ordered PbS₀.₅Te₀.₅ (No. 160), (112̄0) face, 8.5 Å thick layer | HISS | electron affinity (EA) 3.25 eV